Simulation summary

Q: What does r2SCAN give for the Ti-Nb-Cu compound TiNbCu4 [Immm]?
A: The Ti-site Vzz is 0.94 ×10²¹ V/m², the titanium electric field gradient (EFG) asymmetry parameter is 0.03, the magnitude of the Ti quadrupole coupling constant is 5.60 MHz, the position of the highest-frequency peak in the titanium NQR spectrum is 1.20 MHz, the Nb-site Vzz is 9.57 ×10²¹ V/m² and the niobium electric field gradient (EFG) asymmetry parameter is 0.02.

Q: What does r2SCAN give for Mg2InGa2 [P4/mbm]?
A: The Mg-site Vzz is 1.25 ×10²¹ V/m², the magnesium electric field gradient (EFG) asymmetry parameter is 0.10, the magnitude of the Mg quadrupole coupling constant is 5.99 MHz, the position of the highest-frequency peak in the magnesium NQR spectrum is 1.79 MHz, the In-site Vzz is -4.63 ×10²¹ V/m² and the indium electric field gradient (EFG) asymmetry parameter is 0.00.

Q: What does r2SCAN give for CuCdAlS3 (copper cadmium aluminum sulfide) [Cm]?
A: The Al-site Vzz is -1.75 ×10²¹ V/m², the aluminum electric field gradient (EFG) asymmetry parameter is 0.12, the magnitude of the Al quadrupole coupling constant is 6.19 MHz and the position of the highest-frequency peak in the aluminum NQR spectrum is 1.85 MHz.

Task: estimate the r2SCAN result for CaYPd8B2 (calcium yttrium palladium boride) [P6/mmm].
Answer: Ca-site Vzz 2.16 ×10²¹ V/m², calcium electric field gradient (EFG) asymmetry parameter 0.00, magnitude of the Ca quadrupole coupling constant 2.13 MHz, position of the highest-frequency peak in the calcium NQR spectrum 0.456 MHz, Y-site Vzz 8.11 ×10²¹ V/m² and yttrium electric field gradient (EFG) asymmetry parameter 0.00

Q: What does r2SCAN give for CaHg4F12 (calcium mercury fluoride) [I4/mmm]?
A: The Ca-site Vzz is -0.85 ×10²¹ V/m², the calcium electric field gradient (EFG) asymmetry parameter is 0.00, the magnitude of the Ca quadrupole coupling constant is 0.838 MHz and the position of the highest-frequency peak in the calcium NQR spectrum is 0.180 MHz.

Task: estimate the r2SCAN result for orthorhombic PtGe.
Answer: Ge-site Vzz -7.51 ×10²¹ V/m², germanium electric field gradient (EFG) asymmetry parameter 0.96, magnitude of the Ge quadrupole coupling constant 35.6 MHz and position of the highest-frequency peak in the germanium NQR spectrum 5.47 MHz

Q: What does r2SCAN give for Sc5Ga2Ge2 (scandium gallium germanide) [Cmce]?
A: The Ga-site Vzz is 3.44 ×10²¹ V/m², the gallium electric field gradient (EFG) asymmetry parameter is 0.56, the magnitude of the Ga quadrupole coupling constant is 14.2 MHz, the position of the highest-frequency peak in the gallium NQR spectrum is 7.48 MHz, the Ge-site Vzz is 7.17 ×10²¹ V/m² and the germanium electric field gradient (EFG) asymmetry parameter is 0.27.

Task: estimate the r2SCAN+rVV10 result for RbCuScSe3 (rubidium copper scandium selenide) [Cmcm].
Answer: Rb-site Vzz 3.48 ×10²¹ V/m², rubidium electric field gradient (EFG) asymmetry parameter 0.66, magnitude of the Rb quadrupole coupling constant 11.2 MHz, position of the highest-frequency peak in the rubidium NQR spectrum 6.01 MHz, Cu-site Vzz -2.98 ×10²¹ V/m² and copper electric field gradient (EFG) asymmetry parameter 0.57